1. LaLuAl2O6 [P4/mmm], at 3 GPa: PBE lattice constant a 3.723 Å, lattice constant c 7.440 Å, density 7.468 g/cm³, mean distance to the nearest neighbour 2.001 Å, shortest distance from Lu to its first shell of neighbours 2.582 Å, longest distance from Lu to its first shell of neighbours 2.633 Å